Crystal  System  Theory  Remark  ⁹⁹Tc dipolar hyperfine constant b (A∥ = a + 2b) [MHz]
alpha-quartz silica  Tc-on-Si substitution (Tc_{Si}), charge +1, spin 1, about C2 symmetry, nucleus: Tc with 4 O at 1.80 Å, part of the defect and with the most spin  HSE06  transition-metal guests' couplings missed their lab check; the orbital term is left out, and may be large  -7.82